At the GGA-PBEsol level, CsLaZr₂Se₆ (space group No. 187) shows a V/N of 26 Å³ per atom.
At the PET-OMat-S (machine-learned potential) level, BaSc₂ZrO₆ (space group No. 123) shows a V/N of 13 Å³ per atom.